Simulation summary

* Ca2 In1 Ni4 Sb3 [P-4m2]: r2SCAN resistivity–mean free path product along the worst axis 16.3 ×10⁻¹⁶ Ω m²
* Au1 Ca1 Ga1 Zn2 [Imm2]: r2SCAN resistivity–mean free path product along the worst axis 13.7 ×10⁻¹⁶ Ω m²
* Ba1 Ni5 Si3 [Cmcm]: r2SCAN resistivity–mean free path product along the worst axis 26.9 ×10⁻¹⁶ Ω m²
* Ga2 Hf3 Ta1 [Fmm2]: r2SCAN resistivity–mean free path product along the worst axis 20.6 ×10⁻¹⁶ Ω m²
* Al4 Cu3 Ga1 Y2 [P-4m2]: r2SCAN resistivity–mean free path product along the worst axis 20.0 ×10⁻¹⁶ Ω m²
* Ba1 Y1 Zn4 [P6/mmm]: r2SCAN resistivity–mean free path product along the worst axis 68.7 ×10⁻¹⁶ Ω m²
* BaNi2In2 [C2/m]: r2SCAN resistivity–mean free path product along the worst axis 24.0 ×10⁻¹⁶ Ω m²
* In1 Mg1 Zn10 [Pmmm]: r2SCAN resistivity–mean free path product along the worst axis 11.2 ×10⁻¹⁶ Ω m²
* Cu1 La2 Pd2 [Immm]: r2SCAN resistivity–mean free path product along the worst axis 19.1 ×10⁻¹⁶ Ω m²
* Al2 Ba1 Sb2 [R-3m]: r2SCAN+rVV10 resistivity–mean free path product along the worst axis 857 ×10⁻¹⁶ Ω m²
* Al1 Cu1 Ir1 Mg3 Y3 [P-6]: r2SCAN resistivity–mean free path product along the worst axis 28.7 ×10⁻¹⁶ Ω m²
* Mg1 Rh1 [C2/m]: r2SCAN resistivity–mean free path product along the worst axis 24.7 ×10⁻¹⁶ Ω m²
* C1 Sc1 Se1 Zr1 [P-6m2]: r2SCAN resistivity–mean free path product along the worst axis 84.6 ×10⁻¹⁶ Ω m²
* SrMgIn11 [C2/m]: r2SCAN resistivity–mean free path product along the worst axis 16.1 ×10⁻¹⁶ Ω m²
* In3 Mg12 Pt1 [P4/mmm]: r2SCAN resistivity–mean free path product along the worst axis 13.9 ×10⁻¹⁶ Ω m²
* Co2 Hf5 Ir1 [I4/mcm]: r2SCAN resistivity–mean free path product along the worst axis 21.3 ×10⁻¹⁶ Ω m²
* Se12 Ta7 [C2/m]: r2SCAN+rVV10 resistivity–mean free path product along the worst axis 130 ×10⁻¹⁶ Ω m², current spin polarisation P 14 %
* B1 Ni3 Si1 [C2/m]: r2SCAN resistivity–mean free path product along the worst axis 31.2 ×10⁻¹⁶ Ω m²
* Fe1 Ir6 Mn1 [P4/mmm]: r2SCAN resistivity–mean free path product along the worst axis 9.13 ×10⁻¹⁶ Ω m², current spin polarisation P -9 %
* Al1 Ga1 Rh1 [I4mm]: r2SCAN resistivity–mean free path product along the worst axis 16.5 ×10⁻¹⁶ Ω m²
* Zr2Fe5SiB2 [Pm]: r2SCAN resistivity–mean free path product along the worst axis 83.6 ×10⁻¹⁶ Ω m², current spin polarisation P 49 %
* As2 Ba1 Cu2 Sr1 [P-3m1]: r2SCAN resistivity–mean free path product along the worst axis 829 ×10⁻¹⁶ Ω m²
* Ir2 Pt3 Rh3 [Immm]: r2SCAN resistivity–mean free path product along the worst axis 5.80 ×10⁻¹⁶ Ω m²
* Ir1 La1 Ni1 P1 Sn1 [P4/nmm]: r2SCAN resistivity–mean free path product along the worst axis 27.7 ×10⁻¹⁶ Ω m²